Calculated properties

| formula | case | method | remark | result |
|---|---|---|---|---|
| shorted metal-ferroelectric-metal structure of Pca2_1 Hf0.5Zr0.5O2(001) with Mo(110) as top and bottom electrodes | 8 cation planes thick, ordered alloy, bcc Mo strained to fit the film, abrupt single-domain model, polarization counted from cubic fluorite, polarized from bottom to top, with one O moved from the film's outermost layer into the electrode at the bottom interface, one per 79 Å², neutral cell | r2SCAN+rVV10 | not checked against measurements; the moved atom left the layer that it was put in | distance between the vacant site and its nearest Zr neighbour in the relaxed structure 2.28 Å; distance between the vacant site and its nearest O neighbour in the relaxed structure 2.48 Å; distance between the vacant site and its nearest Mo neighbour in the relaxed structure 1.95 Å; distance between the vacant site and its nearest Hf neighbour in the relaxed structure 2.20 Å; distance from the moved O to the nearest O (after relaxation) 2.45 Å; distance from the moved O to the nearest Mo (after relaxation) 1.99 Å |
| shorted metal-ferroelectric-metal structure of Pca2_1 Hf0.5Zr0.5O2(001) with Pt(110) as top and bottom electrodes | 8 cation planes thick, ordered alloy, fcc Pt strained to fit the film, abrupt single-domain model, polarization counted from cubic fluorite, polarized from bottom to top, with one O moved from the film's outermost layer into the electrode at the bottom interface, one per 79 Å², neutral cell | r2SCAN+rVV10 | not checked against measurements; the electrode is strained by up to 5.7%; an electrode reconstructed; the defect is spread over several sites | distance between the vacant site and its nearest Zr neighbour in the relaxed structure 2.08 Å; distance between the vacant site and its nearest Pt neighbour in the relaxed structure 1.47 Å; distance between the vacant site and its nearest O neighbour in the relaxed structure 2.27 Å; distance between the vacant site and its nearest Hf neighbour in the relaxed structure 2.23 Å; distance from the moved O to the nearest Pt (after relaxation) 1.96 Å |
| TiN/o-Hf0.5Zr0.5O2/TiN stack in short circuit ((001)-oriented Pca2_1 film, Ti-terminated (111) electrodes) | 8 cation planes thick, ordered alloy, rock-salt TiN strained to fit the film, abrupt single-domain model, polarization counted from cubic fluorite, polarized from bottom to top, with one O vacancy between cation planes 1 and 2 from the bottom, on a site that is threefold in the bulk, one per 79 Å², neutral cell | r2SCAN+rVV10 | not checked against measurements; the film became distorted at an interface | distance between the vacant site and its nearest Zr neighbour in the relaxed structure 2.12 Å; distance between the vacant site and its nearest O neighbour in the relaxed structure 2.42 Å; distance between the vacant site and its nearest Hf neighbour in the relaxed structure 1.86 Å |
| shorted metal-ferroelectric-metal structure of Pca2_1 Hf0.5Zr0.5O2(111) with Ru(0001) as top and bottom electrodes | 6 cation planes thick, ordered alloy, hcp Ru strained to fit the film, abrupt single-domain model, polarization counted from cubic fluorite, polarized from bottom to top, with one O vacancy just under cation plane 3 from the bottom (by its place in the cubic fluorite), on a site that is threefold in the bulk, one per 45 Å², neutral cell | r2SCAN+rVV10 | not checked against measurements | distance between the vacant site and its nearest Zr neighbour in the relaxed structure 2.32 Å; distance between the vacant site and its nearest O neighbour in the relaxed structure 2.19 Å; distance between the vacant site and its nearest Hf neighbour in the relaxed structure 2.33 Å |
| RuAl(110)/Pca2_1-Hf0.5Zr0.5O2(001)/RuAl(110) heterostructure under short-circuit boundary conditions | 8 cation planes thick, ordered alloy, CsCl-type RuAl strained to fit the film, abrupt single-domain model, polarization counted from cubic fluorite, polarized from bottom to top, with one O vacancy in the outermost layer at the top interface, one per 79 Å², neutral cell | r2SCAN+rVV10 | not checked against measurements | distance between the vacant site and its nearest Zr neighbour in the relaxed structure 2.39 Å; distance between the vacant site and its nearest Ru neighbour in the relaxed structure 2.42 Å; distance between the vacant site and its nearest O neighbour in the relaxed structure 2.11 Å; distance between the vacant site and its nearest Hf neighbour in the relaxed structure 2.16 Å; distance between the vacant site and its nearest Al neighbour in the relaxed structure 1.74 Å |
| shorted metal-ferroelectric-metal structure of Pca2_1 ZrO2(111) with Ru(0001) as top and bottom electrodes | 6 cation planes thick, hcp Ru strained to fit the film, abrupt single-domain model, polarization counted from cubic fluorite, polarized from bottom to top, with one O vacancy in the outermost layer at the top interface, one per 46 Å², neutral cell | r2SCAN+rVV10 | not checked against measurements | distance between the vacant site and its nearest Zr neighbour in the relaxed structure 2.00 Å; distance between the vacant site and its nearest Ru neighbour in the relaxed structure 1.98 Å; distance between the vacant site and its nearest O neighbour in the relaxed structure 2.18 Å |
| TaN/o-Hf0.5Zr0.5O2/TaN stack in short circuit ((001)-oriented Pca2_1 film, Ta-terminated (111) electrodes) | 8 cation planes thick, ordered alloy, rock-salt TaN strained to fit the film, abrupt single-domain model, polarization counted from cubic fluorite, polarized from bottom to top, with one O vacancy in the outermost layer at the bottom interface, one per 79 Å², neutral cell | r2SCAN+rVV10 | not checked against measurements; an electrode reconstructed | distance between the vacant site and its nearest Zr neighbour in the relaxed structure 2.29 Å; distance between the vacant site and its nearest Ta neighbour in the relaxed structure 1.91 Å; distance between the vacant site and its nearest O neighbour in the relaxed structure 2.49 Å; distance between the vacant site and its nearest N neighbour in the relaxed structure 2.60 Å; distance between the vacant site and its nearest Hf neighbour in the relaxed structure 2.59 Å |
| IrAl(110)/Pca2_1-Hf0.5Zr0.5O2(001)/IrAl(110) heterostructure under short-circuit boundary conditions | 8 cation planes thick, ordered alloy, CsCl-type IrAl strained to fit the film, abrupt single-domain model, polarization counted from cubic fluorite, polarized from bottom to top, with one O vacancy in the outermost layer at the top interface, one per 79 Å², neutral cell | r2SCAN+rVV10 | not checked against measurements | distance between the vacant site and its nearest Zr neighbour in the relaxed structure 1.98 Å; distance between the vacant site and its nearest O neighbour in the relaxed structure 2.19 Å; distance between the vacant site and its nearest Ir neighbour in the relaxed structure 2.00 Å; distance between the vacant site and its nearest Hf neighbour in the relaxed structure 1.85 Å; distance between the vacant site and its nearest Al neighbour in the relaxed structure 2.90 Å |